formula & symmetry & theory & result \\
\hline
orthorhombic NaBe2As2 & Pnma & r²SCAN+rVV10 & crystallographic density D_x 3.83 g/cm³; energy relative to competing phases 92 meV per atom; cohesive energy 3.32 eV per atom; D(E_F) 0.27 per eV per atom \\
scheelite-type TlReO4 & - & DD-r²SCANH with spin-orbit coupling & DD-r2SCANH minimum direct gap minus fundamental gap 0.07 eV \\
tetragonal AuI & P42/ncm & r²SCAN+D4 & closest approach in energy of the top valence band to the next lower band around the VBM 0.00 eV; smallest principal effective mass of holes 0.43 m_0; largest principal effective mass of holes 3.98 m_0; vertical energy spacing from the valence band edge to the next band below 0.00 eV; limited electron DOS mass 1.37 m_0 \\
cubic Ta2WRu & Fm-3m & DFT (PBEsol) & bulk resistivity at room temperature 8.7 μΩ·cm \\